Simulation summary

RbCuGa2Br8 (P-3); r2SCAN+rVV10; splitting of the top two valence bands 0.00 eV